| Compound | System | Method | Remark | Result |
|---|---|---|---|---|
| bare monoclinic HfO2(001) | O atom (in C6H15O3Si; bonded to C and Si, and to Hf of the surface; O-C 1.49 Å, O-Si 1.70 Å, O-surface Hf 2.26 Å) of reacted Si(OEt)4 (split into C6H15O3Si (on Hf and O) and C2H5O (on Hf)), coverage 0.95 per nm² | HSE06 ΔSCF on r²SCAN+rVV10 geometries | not checked against measurements; the surface is metastable, as it has a lower form; other products may be lower | core-level O 1s binding-energy shift (relative to O bonded to C and Si in gaseous Si(OEt)4) 1.93 eV |
| α-cristobalite SiO2(101) surface with 4.9 single silanol groups per nm² | band of the Hf-O stretch of O bonded to Hf and Mg (mixed with the Mg-O stretch of O bonded to Hf and Mg; one mode per cell) at the reacting site after the step Mg-O-H* + HfCl4 → Mg-O-HfCl3* + HCl (earlier: MgCp2 binds at O-H and loses Cp as CpH, then H2O replaces the grafted group's Cp with OH, releasing CpH), slab model with a cell area of 1.6 nm² | PBEsol | the product may have lower forms | mean length of the stretching bonds 1.826 Å |